Simulation summary

Calculations on a Si atom (bonded to 3 O at 1.62 to 1.63 Å and 1 C at 1.87 Å; 0.5 Å into the amorphous SiO2 from the interface) in a stack of SiO2 layer on the 4H-SiC(1-100) surface with HSE06 ΔSCF (remark: atoms' shifts narrowly missed their lab check; one small model of the interface; the frozen core made Si's shifts 12% too large in test molecules; includes this model's interface dipole) yield a Si 2p core-electron binding energy shift (ΔCEBE), with the 4H-SiC interior average set to zero of 1.62 eV.
Calculations on an In atom (bonded to 6 O; 3.92 Å from the defect) at an O vacancy holding one H (charge -1; as H on metal; the missing O was bonded to 3 In and 1 Zn; nearest metals Zn at 1.9 Å, In at 2.2 Å, In at 2.6 Å, In at 3.1 Å and Zn at 3.7 Å) in amorphous multicomponent oxide with In, Ga and Zn cations in a mole ratio of 1:1:2 with LAK on r2SCAN geometries (remark: such values missed their lab check, which had only other elements; a learned potential made the glass; metals trap two of the electrons, and in HSE06 such forms are almost never as stable as charge +1; includes a lasting rearrangement of the glass) yield a ¹¹⁵In C_Q of 164 MHz.
With rev-vdW-DF2, we obtain for the reaction Ti(cyclo[CCHCHCHCH])* → Ti* + cyclo[CCHCHCHCH]* on Al-terminated γ-TiAl(110) (remark: this method missed its lab check) an energy barrier for the surface reaction from the adsorbed initial state of 2.17 eV.
With HSE06, we obtain for an O vacancy near the interface of amorphous Al2O3 on amorphous InGa3Zn2O8 (6.7 Å into the amorphous InGa3Zn2O8 from interface 2, total charge 0, reaction: the O vacancy + H2 → 2 H on its cations) (remark: one path at one site in one model; not checked against measurements) an initial-state energy, EIS, with the lone neutral site and H2 in the gas phase as the energy zero of 0.62 eV, a relative energy of the transition state (zero: separated neutral site and H2 gas molecule) of 1.84 eV and a final-state energy relative to the isolated neutral site and gas-phase H2 of 0.96 eV.
With LDA, we obtain for Ruddlesden-Popper-type Sr4Ti3O10 ((001) film at -3% biaxial strain, space group Cmce) (remark: not checked against measurements; the Ruddlesden-Popper cell can't hold tilts that may lower it) an energy cost of straining the stress-free cell of 371.1 meV per formula unit and a mean biaxial stress (negative if compressive) of -9.4 GPa.
Calculations on dimethylbis(methylcyclopentadienyl)hafnium adsorbed on a full inhibitor layer of acetylacetone (enol) (bound by Hacac + NH2* → C5H7O2* + NH3; 3.4 per nm²) on NH2/NH-terminated amorphous Si3N4 (4.3 NH2/nm², 4.3 NH/nm²) (in-plane cell area 1.16 nm²) with ωB97M-V//r2SCAN+rVV10 (remark: not checked against measurements; one patch of a glass that a learned potential made; the slab has a lower form) yield an E_ads of the molecule (negative = bound) of -0.88 eV.
Calculations on the gas-phase dissociative ionization e⁻ + SiH2(OMe2) → SiH2 + Me2O⁺ + 2 e⁻ with ωB97M-V//ωB97X-D3(BJ) (remark: not checked against measurements) yield a thermodynamic threshold (T = 0 K) of 10.56 eV.
With r2SCAN+rVV10 with HSE06 band edges, we obtain for the magnesium interstitial in AlSb (remark: a lower state may be missing; the guest may have taken a host atom's site; spin-orbit coupling matters here, and is left out) a (2+/0) CTL above the VBM of 0.97 eV and a (2+/0) CTL below the CBM of 0.78 eV.
With RPBE//rev-vdW-DF2, we obtain for C36 TaZn2 (remark: not checked against measurements) an E_form of -0.06 eV atom⁻¹.
With HSE06 (relaxed in HSE06), we obtain for interstitial H in amorphous In-Ga-O with an In/Ga atomic ratio of 1/5 (mean over sites, Fermi level at the conduction band minimum, against ½H2) (remark: a learned potential made the glass; not checked against measurements) a defect formation energy, q = +1 of -0.14 eV and an E_form at charge -1 (only hydride sites included at charge -1) of 0.79 eV.
Calculations on platinum substituting for gallium in beta-Ga2O3 [C2/m] (Ga sublattice position coordinated by 6 O atoms, mean separation 2.00 Å, total spin magnetization 0 μB (charge state +1), 1 μB (charge state 0)) with DD-r2SCAN (remark: such barriers missed their lab check, and real ones can be far lower) yield a height of the crossing point above the initial-state minimum in the configuration coordinate diagram, electron capture at q = +1 of 0.00 eV and a Marcus barrier for electron capture in charge state +1 of 0.00 eV.
With PBEsol, we obtain for the zirconium interstitial in GaN (at the lowest point of the migration energy curve) (remark: a rival form or path lies close; not checked against measurements) a lowest principal value of the elastic dipole tensor for q = +2, EF = E_VBM (positive = expansive) of 24.2 eV, an intermediate principal value of the elastic dipole tensor (positive = expansive) for charge state +2, Fermi level at the VBM of 32.1 eV and a largest principal value of the elastic dipole tensor in charge state +2 with the Fermi level at the VBM (positive for lattice expansion) of 33.0 eV.
With r2SCAN with semicore states, we obtain for an In atom (bonded to 6 O at 2.17 to 2.38 Å) in amorphous multicomponent oxide with In, Ga and Zn cations in a mole ratio of 2:1:3 (quenched sample no. 2, free of defects) (remark: such values missed their lab check, which had only other elements; a learned potential made the glass) a ¹¹⁵In C_Q of 158 MHz.
With ωB97M-V/SMD//B3LYP-D4, we obtain for the aqueous reaction HF + SiH2(OH)(SiH3) → SiH2F(SiH3) + H2O (undissociated molecules at 1 mol/L in pure water, no explicit solvent) (remark: checked against only a few measurements; the continuum hydrates HF too weakly) a Gibbs free energy change for the reaction at 25 °C of -32.1 kJ mol⁻¹ and a ΔrE (electronic) of -41.1 kJ mol⁻¹.
Calculations on the reaction O-H* + Hf(NMe2)4 → O-Hf(NMe2)3* + HNMe2 (Hf(NMe2)4 = tetrakis(dimethylamido)hafnium) at a full inhibitor layer of 1,3-dimethylimidazol-2-ylidene (bound by IMe + H* → C5H9N2*; 0.8 per nm²) on amorphous HfO2 with 6.7 OH per nm² (1.19 nm² cell) with optB88-vdW//r2SCAN+rVV10 (remark: not checked against measurements; one patch of a glass that a learned potential made) yield a TS energy relative to separated reactants of -1.99 eV, a shift of the transition-state energy by the inhibitor, inhibited less uninhibited surface, each at its best site of 0.03 eV, a ΔE_rxn (separated reactants → adsorbed products) of -3.35 eV and a reaction energy between isolated reactants and isolated products of -2.22 eV.
With r2SCAN, we obtain for an extra Mo atom in amorphous Ta2O5 (charge 0, mean over cells) (remark: a learned potential made the glass; charge or spin leaves the guest in some cells; a saddle is unconfirmed; an electronic state is unsure) a Bader charge of Mo at the migration saddle point of 1.21 e, a total magnetization at the diffusion saddle point of 1.3 μB, a nearest-neighbor distance of Mo at the transition state of migration of 2.03 Å and an E_strain of the glass (transition state of migration) of 2.31 eV.
With PBE0-D3(BJ)//ωB97X-D3(BJ), we obtain for the gas-phase dissociative ionization e⁻ + ZrF3(NMe2) → ZrF3 + NMe2⁺ + 2 e⁻ (remark: not checked against measurements; a ground state's spin is unsure; the ion is taken intact, though it has a lower isomer) a thermodynamic threshold (T = 0 K) of 12.44 eV.
With rev-vdW-DF2, we obtain for the reaction Ru(CH2CHCHCH2)(PhEt)* → Ru(CH2CHCHCH)(PhEt)* + H* on Ru(0001) precovered with 3.8 NH per nm² (1.59 nm² cell, PhEt: ethylbenzene) a C-H separation at the saddle point for the dissociating bond of 1.57 Å, a ν‡ (magnitude of the imaginary frequency, fixed slab) of 798 cm⁻¹, a transition-state net Bader charge of the adsorbate of -0.76 e and a zero-point vibrational energy correction to the forward reaction barrier of -0.24 eV.
With harmonic transition-state theory on r2SCAN+rVV10//rev-vdW-DF2, we obtain for H2O* → OH* + H* on C49 TiSi2(021) (Si-terminated, a < c < b setting) (remark: the same calculation in rev-vdW-DF2 missed its lab check on barriers; the surface itself rearranges) a log10(k1/s⁻¹), forward step, T = 200 °C of 11.7, a log10(k1/s⁻¹), forward step, T = 300 °C of 11.7, a log10(k1/s⁻¹), forward step, T = 400 °C of 11.7, a log10 of the reverse reaction rate per site in s⁻¹ at unit coverages and 300 °C of -1.5 and a log₁₀ of the surface reaction probability per collision from the gas phase at 300 °C of -0.3.
Calculations on SrAu3Ge [P4/nmm] (structure optimized with r2SCAN) with LAK + Boltzmann transport with a constant mean free path (remark: the same calculation in r2SCAN missed its lab check) yield a single-band carrier concentration at 295 K from the absolute value of the mean RH of 2.03 ×10²² cm⁻³ and a 295 K Hall mobility per nm of MFP of 2.09 cm²/(V s).
With r2SCAN, we obtain for incorporated water (one molecule, as H2O or two hydroxyls) in amorphous In-Ga-Zn-O with [In]:[Ga]:[Zn] = 2:3:1 (at a site beside a void where it rests at charge 0 as two hydroxyls, with O bonded to Zn at 2.03 Å, In at 2.17 Å, In at 2.49 Å, and O bonded to Zn at 2.00 Å, In at 2.18 Å, In at 2.29 Å) (remark: a learned potential made the glass; not checked against measurements, and a related check on crystals missed; one site in one model) a dissociation energy ΔE_diss (intact molecule → two hydroxyls) of -0.61 eV.
Calculations on Pt4 cluster on Mo(110) (lowest-energy geometry found, no chemical reaction with the support) with RPBE (remark: the same calculation in r2SCAN+rVV10 missed its lab check) yield an Eb/n relative to isolated adatoms (positive = attractive) of 0.05 eV, an energy to remove one atom from the cluster as an isolated adatom of 0.14 eV, an energy per atom relative to the bulk metal of -0.92 eV, an energy released per atom on forming the adsorbed cluster from free gas-phase atoms (positive if exothermic) of 5.75 eV and an energy cost of dividing into two surface-bound clusters with 2 and 2 atoms of 0.28 eV.
Calculations on tetragonal (P42/nmc) ZrO2 with Ge on 12.5% of the cation sites (stress-free, one quasi-random Zr28Ge4O64 cell) with HSE06 (remark: not checked against measurements; the tetragonal cell is distorted, and is tetragonal only on average) yield a mean optical dielectric constant of 4.60.
Calculations on an O vacancy near the interface of amorphous HfO2 on amorphous Al2O3 (1.9 Å into the amorphous Al2O3 from interface 2, at a site bonded to 3 Al + 1 Hf) with HSE06 (remark: one site in one model) yield an integrated spin density in charge state +1 of 1 μB, a shortest Al···Al separation across the vacancy, charge state +1 of 2.83 Å and a max. Hirshfeld spin per atom (Hf, q = +1) of 0.26 μB.